Computed values

At the r2SCAN meta-GGA level, Ra3SiO5 in I4/mcm shows a mean atomic volume of 18.1 Å3/atom.
At the r²SCAN+rVV10 level, ScHfO3F in P21/c shows a shear modulus G of 85 GPa and a Young's modulus of 220 GPa.
At the r2SCAN meta-GGA level, KNaLa2V2O8 in P21/m shows a mass per unit volume of 4.55 g cm⁻³, a signed distance to the hull of all other phases (positive above) of 99 meV/atom and an E_coh per atom of 5.89 eV per atom.
At the HSE06 hybrid DFT level, CuAl3P2Se2 in P-4m2 shows a calculated E_gap of 1.92 eV.
At the r²SCAN+U level, Co2O3(1 0 0) in Pbcn (spin-unpolarized) shows a specific surface energy of 1.61 J/m².
At the r2SCAN meta-GGA level, Gd3Cu5 in Cmcm shows a formation energy of -0.19 eV per atom.
According to r²SCAN+rVV10, Ta14S29 in P1 has a mass per unit volume of 6.66 g cm⁻³, a signed distance to the hull of all other phases (positive above) of 51 meV/atom, an E_coh per atom of 5.93 eV per atom and a DOS(EF) of 0.35 per eV per atom.
According to r2SCAN meta-GGA, MgHgSi2N4(1 0 1) in I-4 (remark: may be polar) has a specific surface energy of 2.13 J/m².